At the r²SCAN-D4/SMD//B3LYP-D4 with no outer waters and a literature proton hydration energy level, the aqueous equilibrium CH4S ⇌ CH3S⁻ + H⁺ (ligand, in any protonation state: methanethiolate) (remark: the same calculation in ωB97M-V/SMD missed its lab check; the method's mean absolute error on like measurements is 3.4 log units) shows a pKa (25 °C) of 21.2.
According to rev-vdW-DF2//r²SCAN+rVV10, the reaction MoCl5 → MoCl4* + Cl* at a full inhibitor layer of (dimethylamino)trimethylsilane (bound by SiMe3(NMe2) → SiC5H14N* + ½ H2; 1.9 per nm²) on bare Ru(0001) slab (1.57 nm² surface unit cell) (remark: not checked against measurements; the inhibitors move aside, over an unknown barrier) has a transition-state energy relative to the separated reactants of -4.39 eV, a barrier height measured from the adsorbed state of 0.11 eV, an ETS(inhibited) − ETS(uninhibited), each at its best site of 0.69 eV and a reaction energy before product desorption, relative to the separated reactants of -4.74 eV.
According to r²SCAN, a random zinc-blende Cd0.75Mg0.25Te alloy has an a of 6.534 Å, a mean Cd-Te bond distance of 2.839 Å and a mean Mg-Te bond distance of 2.800 Å.
According to ωB97X-D3(BJ), the formation of SiCl(CH3)2(N(CH3)2) and SiH3CH3 from SiCl(CH3)3 and SiH3N(CH3)2 by gas-phase ligand exchange has a singlet TS entropy relative to isolated reactants (T = 298 K, p = 1 bar) of -212.7 J/(mol K) and a zero-point energy correction to the activation enthalpy from separated reactants (singlet pathway) of 13.8 kJ mol⁻¹.
According to ωB97M-V//r²SCAN+rVV10, ZrCl4 on clean monoclinic HfO2(-111) (intact molecule, surface coverage 0.76 nm^-2) (remark: not checked against measurements; partly dissociated, with a bond stretched by over 18%) has an Ead (negative values indicate attraction to the surface) of -3.78 eV.
At the scalar-relativistic r²SCAN level, an isolated pair of neutral Ge and Rb atoms (lowest electronic state found, spin-unrestricted) shows a net unpaired electron count at an internuclear distance of 0.3 Å of 1, a net unpaired electron count at an internuclear distance of 0.35 Å of 1, a net unpaired electron count at an internuclear distance of 0.4 Å of 1, a net unpaired electron count at an internuclear distance of 0.45 Å of 1, a net unpaired electron count at an internuclear distance of 0.5 Å of 3 and a net unpaired electron count at an internuclear distance of 0.6 Å of 3.
According to ωB97M-V/SMD//B3LYP-D4, the wet-etch step in which HBr in water breaks the Ga-N bond of the GaN cluster model Ga(OH)2(H2O)-NHGa(OH)2(H2O) (3 extra explicit H2O, [preassociated etchant] = 1 M, via initial coordination of the entering group to the metal) (remark: this method missed its lab check; the metal has fewer neighbors than in many solids, so may react far more easily than its film; the metal may hold too few waters; ωB97M-V's barriers on metals are below measured ones; forms with a further bridge, which can be much lower, were left out) has a ΔG‡ at 25 °C (maximum rise in G from the reactants or any prior minimum) of 56.8 kJ mol⁻¹ and a base-10 logarithm of the per-bond Eyring rate in s⁻¹ at 25 °C and a pre-associated etchant concentration of 1 mol L⁻¹ of 2.8.
According to optB88-vdW//rev-vdW-DF2, the surface reaction SiHF2_ads → SiHF_ads + F_ads on single-crystal Ir(111) (remark: the same calculation in rev-vdW-DF2 missed its lab check) has an ETS − EIS, with the adsorbed reactant as initial state of 1.34 eV.
At the LAK with a full core hole on r²SCAN geometries level, an O atom (neighbours Ga at 1.84 Å (which has 3 O), Zn at 1.95 Å (5 O), Zn at 1.98 Å (5 O); 2.53 Å from the defect) at an O vacancy (charge 0; the missing O was bonded to 1 In, 1 Ga and 2 Zn; nearest metals Ga at 1.5 Å, Zn at 1.7 Å, In at 2.3 Å, Zn at 2.6 Å and Zn at 3.3 Å) in amorphous InGaZnO4 (a-InGaZnO4) (broadened by 1 eV, energy scale aligned to the experimental peak of ZnO) (remark: such values missed their lab check; a learned potential made the glass) shows an O K-edge NEXAFS peak position (5th of 5) of 546.6 eV.
At the r²SCAN level, missing O atom near the interface of amorphous Al2O3 with amorphous InGa3Zn2O8 (z = 6.5 Å into a-InGa3Zn2O8 (z = 0 at interface 2), bonding neighbors: 1 Ga, 2 In, 1 Zn) (remark: one site in one model; one charge is only metastable; the glass itself may hold the carrier; a nearby site is lower; a lower state of another sort isn't counted; not converged with the cell's size; a lower structure may be missing; the same calculation in HSE06 missed its lab check) shows a (+2/+1) charge transition level above the VBM of amorphous InGa3Zn2O8 of 2.51 eV and a (+2/0) charge transition level above the VBM of amorphous InGa3Zn2O8 of 1.82 eV.
At the rev-vdW-DF2 level, MoCpN adsorbed on Mo(110) (remark: this method missed its lab check) shows a reaction energy to form it from solid molybdenum and gaseous CH4, NH3 and H2 of 3.35 eV.
At the HSE level, Pd on Al's site in wurtzite AlN in P63mc shows a zero-phonon line for electron capture in charge state 0 of 3.12 eV, a structural relaxation energy after a defect of charge 0 captures an electron of 0.58 eV, a mean phonon energy of the q → q − 1 electron-capture transition with q = 0 of 85 meV, a Huang–Rhys factor (lower bound) for electron capture in the 0 charge state of 6.8, a classical electron capture barrier for charge state 0 of 2.78 eV and a luminescence peak if a centre of charge 0 captures an electron radiatively of 2.54 eV.
According to B2GP-PLYP-D3(BJ)//ωB97X-D3(BJ), the reaction TaFCl4(g) → TaCl4(g) + F(g) (remark: not checked against measurements) has an energy required to break the bond at T = 0 K of 5.40 eV.
According to r²SCAN+rVV10//rev-vdW-DF2, AlH2(N(CH3)3) adsorption on Al/Co-terminated CoAl(110) (remark: the same calculation in rev-vdW-DF2 missed its lab check; the slab's lower magnetic state isn't used) has a reaction energy to form it from solid aluminum and gaseous CH4, NH3 and H2 of -0.42 eV.
At the rev-vdW-DF2 level, NbF2 adsorbed on Si-terminated NbSi2(10-12) (remark: this method missed its lab check; the surface itself rearranges) shows a formation energy referenced to solid Nb and gas-phase HF and H2 of -2.73 eV.
According to r²SCAN, a Ge dangling bond (backed by two O and one Ge) near the interface of GeO2 on Ge(001) (model 2) (1.2 Å into the amorphous GeO2 from interface 1) (remark: one site in one model; shallow levels aren't counted) has a preferred charge state for a Fermi level at the Ge valence-band edge of 1 e and a stable defect charge at the n-type limit of the Ge gap (EF = E_CBM) of -1 e.
According to transition-state theory on HSE06-D3(BJ)//r²SCAN+rVV10, the etch step H2O2(g) → H2O (near the surface, with no covalent bond to it) + O (on the site's own Ge and its neighbour Si), with the surface's Ge-Si (the named bond) parted (the first reaction of H2O2 near the Ge-Si dimer bond of (*Si)2(*SiH)GeH) on Si0.5Ge0.5(100)-(2×1), with one H on each dimer atom (initial first coordination shell of one Si: H at 1.49 Å and Ge at 2.38, 2.39, 2.44 Å, in-plane cell area 1.22 nm²) (remark: r2SCAN+rVV10 missed its lab check on barriers; another bond may react more easily; one random arrangement of the alloy) has a log10 of the reaction rate per free site (s⁻¹) from the gas at 1 Torr and 25 °C of -12.1, a log10 of the reaction rate per free site (s⁻¹) from the gas at 1 Torr and 250 °C of -5.9, a log10 of the reaction rate per free site (s⁻¹) from the gas at 1 Torr and 600 °C of -2.3, a log10 of the surface reaction rate constant in s⁻¹ at 25 °C, from the adsorbed state of -5.4 and a log10 of the surface reaction rate constant in s⁻¹ at 250 °C, from the adsorbed state of 2.0.
According to r²SCAN, H-substituted InGaZnO4 (R3m, 2.78% of the O sublattice, 1.4×10²¹ cm⁻³) (crystal with Ga and Zn in separate layers, periodic array of neutral dopants, site beside 1 Ga and 3 Zn, at the undoped r2SCAN lattice, site symmetry m, no spin-orbit coupling) (remark: the same calculation in HSE06 missed its lab check) has a rigid-band blue shift of the absorption edge of the undoped host at the same electron density of 1.350 eV, a rigid-band electron optical effective mass of the undoped host at equal carrier density of 0.467 mₑ and an unscreened Drude plasma frequency of the pure host with equivalent rigid-band electron doping of 2.01 eV.
At the HSE level, vanadium (V, which isn't a vacancy) on Si's site in beta-Si3N4 in P63/m (remark: this method missed its lab check on levels) shows a zero-phonon line for electron capture in charge state 0 of 3.07 eV, a structural relaxation energy after a defect of charge 0 captures an electron of 0.84 eV, a mean phonon energy of the q → q − 1 electron-capture transition with q = 0 of 114 meV, a Huang–Rhys factor (lower bound) for electron capture in the 0 charge state of 7.3, a classical electron capture barrier for charge state 0 of 1.49 eV and a luminescence peak if a centre of charge 0 captures an electron radiatively of 2.23 eV.
At the HISS level, interstitial H near the interface of SiO2 on the polar faces of 4H-SiC (1.6 Å into the amorphous SiO2 from interface 1, the Si face, (0001), of 4H-SiC against SiO2, bonded to 1 O at charge +1, bonded to 1 Si at charge -1) (remark: one site in one model; a metastable level in HSE06; the H stays a proton, with its electrons on the stack's own atoms; its depth differs with its charge; the same calculation in HSE06 missed its lab check) shows an E(0/-1) − EV in terms of the 4H-SiC valence band edge of 2.14 eV.
According to RPBE//rev-vdW-DF2, TiCl2(a) + H(a) → TiCl(a) + HCl(a) on Al3Ti(110) (Al-terminated) has a ΔE‡ from the separately adsorbed reactants of 1.58 eV.
At the r²SCAN+rVV10//rev-vdW-DF2 level, Ti(CH3CH(CH3)O)3 adsorbed on Si-terminated C54-TiSi2(111) (remark: the same calculation in rev-vdW-DF2 missed its lab check) shows a reaction energy to form it from solid titanium and gaseous CH4, H2O and H2 of 1.82 eV.
According to a collision-limit estimate on r²SCAN-D4//PBE0-D3(BJ) with Lindemann falloff, the gas-phase reaction PH3 → PH2 + H (remark: not checked against measurements) has a log10 of the upper-bound first-order rate constant (s⁻¹) at 300 °C under 100 Pa of N2 of -19.0.
According to r²SCAN on HSE06 geometries, Al(i) in alpha-Al2O3 (charge 0, spin 1/2, about C3 symmetry, nucleus: O with 4 Al at 1.81 to 2.02 Å, 1.81 Å from the atom with the most spin, mean of 3 alike) (remark: the state is in doubt) has a Voronoi spin population of the atom of 0.059 electrons.
At the ωB97X-D3(BJ) level, gaseous VCp2 (name: bis(cyclopentadienyl)vanadium) shows an energy of zero-point vibrations of 4.627 eV.
According to DD-RSH-CAM, C(Zn) in ZnTe (remark: a further charge may be stable) has a highest stable charge q of 2 e and a lowest charge state that is stable of -3 e.
According to DD-RSH-CAM, Cl(Ge) in Ge (remark: an unsure finite-size correction; spin-orbit coupling matters here, and is left out; a charge may not be stable; not converged with the cell's size; this method missed its lab check) has a charge-state transition level (+/0) referenced to the VBM of 0.21 eV, a charge-state transition level (+/0) under the CBM of 0.50 eV, a charge-state transition level (0/-) referenced to the VBM of 0.29 eV and a charge-state transition level (0/-) under the CBM of 0.42 eV.
At the LAK + defect scattering theory level, Ga(Al) in Al3Sc in Pm-3m, No. 221 (remark: not checked against measurements) shows a dilute-limit defect resistivity per at.% of 0.221 μΩ cm per at.%.
According to r²SCAN+rVV10, SiH2(NMe2)2 adsorbed on bare NiSi(010), in the setting Pnma, whose b is the shortest axis (intact molecule, surface coverage 0.89 nm^-2) (remark: the thin slab distorts; the surface is metastable, as it has a lower form) has a distortion energy of the surface on adsorption of 0.42 eV, an adsorbate deformation energy of 1.72 eV, an interaction energy of the deformed adsorbate and surface of -4.61 eV and a dispersion component of the adsorption energy from the nonlocal correlation functional of -0.64 eV.
According to HSE06 on r²SCAN+rVV10 geometries, a free-standing (011) film of 8 cation layers cut from polar orthorhombic (Pca21) Hf0.5Zr0.5O2 (polar axis c, Hf and Zr in alternate planes, with 1 × (O replaced by N on the positive face and H⁺ added on the negative face) per 37 Å² cell) (remark: not checked against measurements; sensitive to the arrangement of H; the k-mesh can miss a band edge) has an ionisation energy of the positively polarised face of 6.57 eV, an IP on the negative side of the polarization of 6.24 eV, an electron affinity of the positive polar surface of 1.75 eV, an EA (negative polar face) of 1.42 eV and a computed bandgap (counting any surface states) of 4.82 eV.
At the r²SCAN + Boltzmann transport with a constant relaxation time level, RbAu4In2 in I4/mcm, No. 140 (at the r2SCAN equilibrium geometry) (remark: this method missed its lab check on Hall coefficients for a constant mean free path; the mean Hall coefficient's sign depends on the scattering that is assumed; so anisotropic that a polycrystal's value can lie far from the mean) shows an ordinary Hall effect (OHE) coefficient in a weak a-axis magnetic field at 295 K (negative for electrons) of -3.26 ×10⁻¹⁰ m³/C, an ordinary weak-field Hall coefficient at 295 K with the field along the c axis (negative for electron-like carriers) of 8.67 ×10⁻¹⁰ m³/C and an orientationally averaged weak-field ordinary Hall coefficient at 295 K of 0.716 ×10⁻¹⁰ m³/C.
According to HISS + one-dimensional multiphonon theory with HSE06 coupling, Ru on Zr's site in monoclinic ZrO2 in P21/c (net spin 2 μB at charge +2 and 3 μB at charge +1) (remark: the spin is unsure; a lower electronic state was found; the host also self-traps holes; such values missed their lab check badly, and real capture can be far faster) has a direct multiphonon hole capture cross-section at 300 K, charge state +1 of 5.5e-19 cm².